rhombohedral Ge2SiC (space group #160) was studied in LDA, where its density of states within about 0.4 eV of the Fermi level equals 0.147 states/eV per atom.
Within GGA-PBEsol, B_Ge in trigonal GeSi2C2Sn (space group #156) (on 1 of 4 sublattice sites) is found to have a density of states within about 0.4 eV of the Fermi level of 0.094 states/eV per atom.
orthorhombic MoW2NbSe8 (space group #25) was studied in GFN1-xTB (tight binding), where its density of states within about 0.4 eV of the Fermi level equals 0.317 states/eV per atom.
Within r²SCAN, neutral V_S (site 2 of 5) in a sheet of Ti3S5Se (supercell of 27 atoms) is found to have a density of states within about 0.4 eV of the Fermi level of 0.365 states/eV per atom.
Within GGA-PBEsol, trigonal Mo7TiN8 (space group #156) is found to have a density of states within about 0.4 eV of the Fermi level of 0.454 states/eV per atom.
rhombohedral ordered Sn0.25Ge0.75 (space group #160) was studied in r²SCAN, where its density of states within about 0.4 eV of the Fermi level equals 0.051 states/eV per atom.
Neutral Te_Ti in hexagonal TiWS2Te2 (space group #187) (supercell of 24 atoms) was studied in PBE+D3(BJ), where its density of states within about 0.4 eV of the Fermi level equals 0.363 states/eV per atom.
Al6SiGe (space group P-6m2) was studied in r²SCAN, where its density of states within about 0.4 eV of the Fermi level equals 0.417 states/eV per atom.
Within GGA-PBE, A15 Cr3Ge is found to have a density of states within about 0.4 eV of the Fermi level of 0.777 states/eV per atom.
tetragonal ordered Sn0.2Ge0.8 (space group #119) was studied in rSCAN, where its density of states within about 0.4 eV of the Fermi level equals 0.047 states/eV per atom.
C substituting for B (site 2 of 3) in ThTiB4 (space group Cmmm) (12.5% C) was studied in TPSS, where its density of states within about 0.4 eV of the Fermi level equals 0.264 states/eV per atom.
C substituting for N (site 1 of 2) in B4N2AsP (space group P1) (12.5% C) was studied in LDA, where its density of states within about 0.4 eV of the Fermi level equals 0.095 states/eV per atom.
Within GGA-PBEsol, neutral V_In (next to 3 As and 1 Sb) in trigonal In3AsSb2 (space group #156) (supercell of 24 atoms) (remark: doubtful) is found to have a density of states within about 0.4 eV of the Fermi level of 0.381 states/eV per atom.
Within r²SCAN, RhPd2 (space group P-3m1) is found to have a density of states within about 0.4 eV of the Fermi level of 1.639 states/eV per atom.
Within GGA-PBEsol, tetragonal lithium iron arsenide (space group #129) is found to have a density of states within about 0.4 eV of the Fermi level of 0.619 states/eV per atom, a spin polarisation near the Fermi level of -27.45 % and a largest spin moment on one atom of 0.381 μB.
Within PBE+D3(BJ), Se substituting for Te in PtTe2 (space group P-3m1) (1 in 18) is found to have a density of states within about 0.4 eV of the Fermi level of 0.381 states/eV per atom.